1. AcRu2Si2 in I4/mmm: PBEsol, quasi-harmonic to first order mean linear thermal expansion at 300 K by PBEsol 7.2 10⁻⁶/K, mean linear thermal expansion from 300 to 1000 K by PBEsol 7.7 10⁻⁶/K, mean Grüneisen parameter at 300 K by PBEsol 1.16